DFT results

crystal; space group; case; method; remark; result
SbSeS; Cm; -; r2SCAN+D3(BJ); -; V/N 25.7 Å³ per atom
Sr₄Cu₄Si₇Ge; Cm; -; PBEsol; -; V/N 18.8 Å³ per atom
Au₄Ag₃Bi; Pmma; Cd replacing Au (site 1 of 2), substituted fraction x = 1/16; r²SCAN; -; electronic DOS in a window of about ±0.4 eV centered on the Fermi energy 0.271 states/eV per atom
Cu₄In₃Sn; Pmm2; neutral Cu vacancy (next to 2 Cu, 3 In and 4 Sn), 32-atom cell, chemical potentials of the pure elements; LDA; doubtful: it includes the strain energy of another functional's geometry; formation enthalpy 0.47 eV